Calculated properties

We ran r²SCAN on ordered Mg0.25Hg0.5Zn0.25S (No. 31) and found that its E_f is -0.75 eV/atom. We ran r²SCAN on Mg4Bi2O9 (No. 165) and found that its E_f is -2.04 eV/atom.